Formula; Symmetry; Method; Calculated band gap [eV]
Li9BiSb2; Immm; HSE03; 0.97